{"compound": "copper manganese chromium oxide CuMnCrO4", "space_group": "Imma", "system": "(0 0 1) face, outermost layer Cu, subsurface 2 O, from the bulk band edges", "method": "r²SCAN", "electron affinity (EA) [eV]": 3.90}
{"compound": "Ba3Zn4Ge4", "space_group": "Immm", "system": "(100) surface, ending in Ba3Zn4Ge4 over Ba3Zn4Ge4", "method": "r²SCAN", "direction-averaged surface stress (tensile positive) [N/m]": 0.9}
{"compound": "Zr6TiBi2", "space_group": "P-62m", "system": "(11-20) surface, ending in 2 Zr over TiBi2", "method": "r²SCAN", "work function Φ [eV]": 3.55}
{"compound": "strontium tin sulfide Sr2SnS4", "space_group": "Ama2", "system": "antisite tin on the sulfur sublattice, Wyckoff position 8c at (0.05, 0.27, 0.16), growth conditions giving the defect its lowest formation energy", "method": "r2SCAN+rVV10 with HSE06 band edges", "formation energy (charge -2, Fermi level at VBM) [eV]": 8.68}